formula & system & theory & remark & ¹⁷O quadrupole coupling C_Q (eQV_zz/h) [MHz] \\
\hline
amorphous InGaZnO4 & O atom (bonded to 1 In, 1 Ga and 1 Zn; 3.31 Å from the defect) at an O vacancy holding two H (charge 0; as two H on metals; the missing O was bonded to 1 Ga and 2 Zn; nearest metals Zn at 1.5 Å, Zn at 2.7 Å, Zn at 2.8 Å, Zn at 3.5 Å and Ga at 3.5 Å) & LAK on r2SCAN geometries & such values missed their lab check; a learned potential made the glass; the structure isn't a minimum in HSE06; includes a lasting rearrangement of the glass & 4.38 \\